First-principles data

[PBEsol] LiScPtSn (F-43m): mean atomic volume = 17 Å³/atom
[PBEsol] B3GaN4 (P3m1): elastic constant C13 = 95.95 GPa, elastic constant C33 = 875.5 GPa, elastic constant C44 = 188.0 GPa, polycrystalline Poisson's ratio ν (Hill average) = 0.194, Vickers hardness (empirical model) = 35.21 GPa, polycrystalline longitudinal sound velocity = 11.56 km s⁻¹
[PBEsol] SnSi2Ge3 (P3m1), (0001) in-plane biaxial strain of -1.5%: electronic density of states near the Fermi level (within about 0.2 eV) = 0.125 states/eV per atom, total energy per atom referenced to zero strain = 5.333 meV/atom, mean in-plane normal stress in the tension-positive convention = -2.292 GPa
[vdW-DF-cx] cadmium manganese sulfide Cd2MnS3 (P6_3mc) (remark: not the ground state; doubtful: it includes the strain energy of another functional's geometry): enthalpy of formation = -0.6 eV/atom
[r2SCAN+D3(BJ)-ATM] sodium silver chloride Na4AgCl5 (R-3m): lowest zone-center optical phonon frequency (negative if imaginary) = 49.34 1/cm, one-third of the trace of the high-frequency dielectric tensor = 2.730, isotropically averaged refractive index n(λ → ∞) = 1.652, double refraction (n_e − n_o) = -0.032
[PBEsol] calcium germanide Ca2Ge3 (C2/m): enthalpy of formation = -0.3 eV/atom
[SCAN+rVV10] CaRuN (P42/mmc): mean atomic volume = 16 Å³/atom
[MACE-MPA-0 (machine-learned potential)] LaCoAl5 (P4/mmm), at 1.5 GPa: lowest zone-center optical phonon frequency (negative if imaginary) = 115.3 1/cm
[PBEsol+D3] ZnBeGe2As4 (I-4), uniaxial [110] strain of -0.5%: calculated lowest direct band-gap energy E_dir = 0.692 eV
[r2SCAN] ordered CuIn0.5Ga0.5O2 (P2/m): theoretical density = 6.325 g cm⁻³, average nearest-neighbor distance = 1.900 Å, a-axis length = 5.469 Å, unit cell dimension b = 3.136 Å, unit-cell parameter c = 6.043 Å, ∠(a, c) of the conventional cell = 107.9 °
[GAM] HgMgZnS3 (Cm): electron band mass = 0.18 m_e
[PBEsol] epsilon-tricobalt nitride: magnetization M = 0.6 μ_B/atom